| Crystal | Symmetry | System | Functional | Lowest Γ-point phonon frequency excluding acoustic modes (imaginary reported as negative) [cm-1] |
|---|---|---|---|---|
| Cd3Zn3S2Te4 | No. 156 | [1-100], [0001] shear strain component = +1.12% | DFT (r2SCAN) | 20.07 |
| NiSi | No. 59 | [001], [010] shear strain component = +1.12% | DFT (r2SCAN) | 186.8 |